First-principles data

Within r²SCAN, trigonal cesium cadmium tin fluoride Cs3Cd2SnF9 (space group P-3m1) is found to have a main component Vzz of the EFG tensor at Cd of 0.32 ×10²¹ V/m², a quadrupole asymmetry parameter for cadmium of 0.00, a main component Vzz of the EFG tensor at Sn of -0.33 ×10²¹ V/m² and a quadrupole asymmetry parameter for tin of 0.00. Sc2RhAs2 (space group P63/mmc) was studied in r²SCAN, where its main component Vzz of the EFG tensor at Sc equals 0.87 ×10²¹ V/m², its quadrupole asymmetry parameter for scandium equals 0.00, its magnitude of the Sc quadrupole coupling constant equals 4.63 MHz, its Sc NQR frequency ν_NQR (highest line) equals 0.991 MHz, its main component Vzz of the EFG tensor at Rh equals 10.3 ×10²¹ V/m² and its quadrupole asymmetry parameter for rhodium equals 0.00. Within r²SCAN, rhombohedral Li5NCl2 (space group R-3m) is found to have a main component Vzz of the EFG tensor at N of 0.24 ×10²¹ V/m², a quadrupole asymmetry parameter for nitrogen of 0.00, a magnitude of the N quadrupole coupling constant of 0.119 MHz, a N NQR frequency ν_NQR (highest line) of 0.089 MHz, a main component Vzz of the EFG tensor at Cl of 0.43 ×10²¹ V/m² and a quadrupole asymmetry parameter for chlorine of 0.00. Within r²SCAN, tetragonal intermetallic HfNb2Sn (space group P4/mmm) is found to have a main component Vzz of the EFG tensor at Hf of -27.5 ×10²¹ V/m², a quadrupole asymmetry parameter for hafnium of 0.00, a magnitude of the Hf quadrupole coupling constant of 2241 MHz, a Hf NQR frequency ν_NQR (highest line) of 480 MHz, a main component Vzz of the EFG tensor at Nb of -6.31 ×10²¹ V/m² and a quadrupole asymmetry parameter for niobium of 0.74. Within r2SCAN+rVV10, orthorhombic RbMgPO4·6H2O (space group Pmn21) is found to have a main component Vzz of the EFG tensor at Rb of -4.61 ×10²¹ V/m², a quadrupole asymmetry parameter for rubidium of 0.39, a magnitude of the Rb quadrupole coupling constant of 14.9 MHz, a Rb NQR frequency ν_NQR (highest line) of 7.63 MHz, a main component Vzz of the EFG tensor at Mg of 0.79 ×10²¹ V/m² and a quadrupole asymmetry parameter for magnesium of 0.27. Within r²SCAN, trigonal intermetallic ScMgAu2Al2 (space group P-3m1) is found to have a main component Vzz of the EFG tensor at Sc of -0.49 ×10²¹ V/m², a quadrupole asymmetry parameter for scandium of 0.00, a magnitude of the Sc quadrupole coupling constant of 2.61 MHz, a Sc NQR frequency ν_NQR (highest line) of 0.559 MHz, a main component Vzz of the EFG tensor at Mg of -0.92 ×10²¹ V/m² and a quadrupole asymmetry parameter for magnesium of 0.00. CaNiNpO6 (space group C2/c) was studied in r2SCAN+U, where its main component Vzz of the EFG tensor at Ca equals -1.64 ×10²¹ V/m², its quadrupole asymmetry parameter for calcium equals 0.90, its magnitude of the Ca quadrupole coupling constant equals 1.61 MHz, its Ca NQR frequency ν_NQR (highest line) equals 0.316 MHz, its main component Vzz of the EFG tensor at Ni equals -4.08 ×10²¹ V/m² and its quadrupole asymmetry parameter for nickel equals 0.11. orthorhombic intermetallic CaZn5Ga7 (space group Imm2) was studied in r²SCAN, where its main component Vzz of the EFG tensor at Ca equals -0.37 ×10²¹ V/m², its quadrupole asymmetry parameter for calcium equals 0.36, its magnitude of the Ca quadrupole coupling constant equals 0.362 MHz and its Ca NQR frequency ν_NQR (highest line) equals 0.076 MHz. Within r²SCAN, monoclinic barium platinum phosphide BaPt3P2 (space group C2/m) is found to have a main component Vzz of the EFG tensor at Ba of -2.40 ×10²¹ V/m², a quadrupole asymmetry parameter for barium of 0.42, a magnitude of the Ba quadrupole coupling constant of 13.7 MHz, a Ba NQR frequency ν_NQR (highest line) of 7.03 MHz, a main component Vzz of the EFG tensor at P of 5.62 ×10²¹ V/m² and a quadrupole asymmetry parameter for phosphorus of 0.85. Within r2SCAN+rVV10, Na2Ag2ThSe4 (space group C2/m) is found to have a main component Vzz of the EFG tensor at Th of 17.1 ×10²¹ V/m², a quadrupole asymmetry parameter for thorium of 0.22, a magnitude of the Th quadrupole coupling constant of 1283 MHz and a Th NQR frequency ν_NQR (highest line) of 381 MHz. tetragonal intermetallic Sc5ZrAu4 (space group P4/mmm) was studied in r²SCAN, where its main component Vzz of the EFG tensor at Zr equals 3.89 ×10²¹ V/m², its quadrupole asymmetry parameter for zirconium equals 0.00, its magnitude of the Zr quadrupole coupling constant equals 16.5 MHz and its Zr NQR frequency ν_NQR (highest line) equals 4.96 MHz. Within r²SCAN, Rh4IrCu (space group C2/m) is found to have a main component Vzz of the EFG tensor at Cu of 0.30 ×10²¹ V/m², a quadrupole asymmetry parameter for copper of 0.94, a magnitude of the Cu quadrupole coupling constant of 1.61 MHz and a Cu NQR frequency ν_NQR (highest line) of 0.914 MHz. Within r2SCAN+rVV10, orthorhombic cesium silver titanium selenide Cs2Ag2TiSe4 (space group C222) is found to have a main component Vzz of the EFG tensor at Cs of -5.19 ×10²¹ V/m², a quadrupole asymmetry parameter for cesium of 0.57, a magnitude of the Cs quadrupole coupling constant of 0.431 MHz, a Cs NQR frequency ν_NQR (highest line) of 0.089 MHz, a main component Vzz of the EFG tensor at Ti of -1.30 ×10²¹ V/m² and a quadrupole asymmetry parameter for titanium of 0.06. C4H6AgF6N2Sb (space group P21/c) was studied in r2SCAN+rVV10, where its main component Vzz of the EFG tensor at N equals -4.64 ×10²¹ V/m², its quadrupole asymmetry parameter for nitrogen equals 0.03, its magnitude of the N quadrupole coupling constant equals 2.29 MHz and its N NQR frequency ν_NQR (highest line) equals 1.74 MHz. Within r²SCAN, tetragonal ruthenium aluminum germanide Ru5Al4Ge (space group P4/mmm) is found to have a main component Vzz of the EFG tensor at Ge of -1.44 ×10²¹ V/m², a quadrupole asymmetry parameter for germanium of 0.00, a magnitude of the Ge quadrupole coupling constant of 6.82 MHz and a Ge NQR frequency ν_NQR (highest line) of 1.14 MHz. orthorhombic intermetallic ScAl5 (space group Cmmm) was studied in r²SCAN, where its main component Vzz of the EFG tensor at Sc equals 0.06 ×10²¹ V/m², its quadrupole asymmetry parameter for scandium equals 0.76, its magnitude of the Sc quadrupole coupling constant equals 0.333 MHz and its Sc NQR frequency ν_NQR (highest line) equals 0.067 MHz.